Simulation summary

r²SCAN run on K2NaBi (F-43m), lattice fixed to that of K2NaSb finished: calculated band-gap energy = 0.82 eV